silicon dioxide (P6_422, hexagonal), under biaxial strain of +4.5% in the (0001) plane
functional: rigid-ion Morse (force field)
strain energy Es: 25.15 meV/atom
⟨σ∥⟩ (tension positive): 6.366 GPa

wurtzite gallium(III) arsenide, under biaxial strain of +2.4% in the (0001) plane
functional: PBE+D3(BJ)
strain energy Es: 12.86 meV/atom
⟨σ∥⟩ (tension positive): 3.550 GPa

CdHgSeTe (Pmm2, orthorhombic), under biaxial strain of -1% in the (001) plane
functional: PET-OMat-S (machine-learned potential)
strain energy Es: 0.792 meV/atom
⟨σ∥⟩ (tension positive): -0.386 GPa

Hf2Ti3N5 (R-3m, rhombohedral), ε_[0001] = -1%, uniaxial
functional: MACE-MPA-0 (machine-learned potential)
strain energy Es: 1.115 meV/atom
σ (uniaxial, tension positive): -3.416 GPa

cubic boron arsenide (F-43m, cubic), under biaxial strain of -2.4% in the (001) plane
functional: PET-OMat-S (machine-learned potential)
strain energy Es: 15.84 meV/atom
⟨σ∥⟩ (tension positive): -7.777 GPa

GaAlAs2 (P3m1), +3.6% biaxial strain in the (0001) plane, other dimensions held
functional: DFT (r2SCAN)
strain energy Es: 31.62 meV/atom
⟨σ∥⟩ (tension positive): 5.765 GPa
hole effective mass (harmonic mean over directions): 0.221 m_e

SnSi7C8 (Pm, monoclinic), [010]–[001] shear strain: +6.75%
functional: DFT (r2SCAN)
strain energy Es: 23.14 meV/atom
τ: 9.941 GPa

Sn5Ge3 (P-43m), -1.2% biaxial strain in the (001) plane
functional: MACE-MPA-0 (machine-learned potential)
strain energy Es: 1.199 meV/atom
⟨σ∥⟩ (tension positive): -0.534 GPa

Li2TaNbS6 (R3, rhombohedral), under biaxial strain of -2% in the (0001) plane
functional: DFT (PBE)
strain energy Es: 4.695 meV/atom
⟨σ∥⟩ (tension positive): -1.971 GPa

InAl3O6 (Cm), +1% biaxial strain in the (001) plane, other dimensions held
functional: DFT (PBE)
strain energy Es: 2.493 meV/atom
⟨σ∥⟩ (tension positive): 3.608 GPa

Mg2ZnO3 (C2/m, monoclinic), under biaxial strain of -3% in the (001) plane
functional: SevenNet-0 (machine-learned potential)
strain energy Es: 16.55 meV/atom
⟨σ∥⟩ (tension positive): -9.508 GPa

NaCl-type hafnium monocarbide, under biaxial strain of +1% in the (110) plane
functional: DFT (PBEsol)
remark: doubtful
strain energy Es: 4.075 meV/atom

Cu2InGaS4 (I-4, tetragonal), under biaxial strain of -1.5% in the (001) plane, other dimensions fixed
functional: MACE-MPA-0+D3(BJ) (machine-learned potential)
strain energy Es: 4.664 meV/atom
⟨σ∥⟩ (tension positive): -2.609 GPa

WMoS2Se2 (P-6m2, hexagonal), under biaxial strain of -1% in the (0001) plane
functional: PBEsol+D3(BJ)-ATM
strain energy Es: 3.180 meV/atom
⟨σ∥⟩ (tension positive): -2.926 GPa

WV3O8 (Pmmm, orthorhombic), [010]–[001] shear strain: +2.25%
functional: PET-OMat-S (machine-learned potential)
remark: doubtful: it relaxed to a cell whose proportions differ from the given one's by over 8%
strain energy Es: 0.893 meV/atom
τ: 1.142 GPa

Ge3Si3N8 (P3, trigonal), under biaxial strain of +2% in the (11-20) plane
functional: DFT (PBEsol)
remark: doubtful
strain energy Es: 10.37 meV/atom

cubic Ba2BiTaO6, ε_[111] = +2%, uniaxial
functional: PET-MAD-S 1.6 (machine-learned potential)
strain energy Es: 2.048 meV/atom
σ (uniaxial, tension positive): 2.016 GPa

TaW (Cmmm, orthorhombic), ε_[010] = +2%, uniaxial
functional: EAM (force field)
strain energy Es: 6.005 meV/atom
σ (uniaxial, tension positive): 5.778 GPa

lanthanum gadolinium oxide (P3m1, trigonal), under biaxial strain of +1% in the (0001) plane
functional: MACE-MPA-0 (machine-learned potential)
strain energy Es: 2.224 meV/atom
⟨σ∥⟩ (tension positive): 2.270 GPa

HfGeSi4N8 (Pm), -2.4% biaxial strain in the (001) plane
functional: SevenNet-l3i5 (machine-learned potential)
strain energy Es: 13.57 meV/atom
⟨σ∥⟩ (tension positive): -7.736 GPa

lead monoxide, 2D form, -1% in-plane biaxial strain
functional: DFT (PBE)
strain energy Es: 1.771 meV/atom
average in-plane stress (tensile positive): -0.557 N/m

GeSe, sheet, +0.8% uniaxial strain along a shortest lattice vector
functional: SevenNet-0 (machine-learned potential)
strain energy Es: 0.119 meV/atom
2D uniaxial stress σ (positive in tension): 0.117 N/m

MnFeNi6 (P4/mmm), +3.6% uniaxial strain along [001], other dimensions held
functional: MEAM (force field)
strain energy Es: 10.75 meV/atom
σ (uniaxial, tension positive): 8.219 GPa

BaSrIrO4 (I4mm, tetragonal), under biaxial strain of +0.8% in the (001) plane
functional: SevenNet-l3i5 (machine-learned potential)
strain energy Es: 1.252 meV/atom
⟨σ∥⟩ (tension positive): 1.604 GPa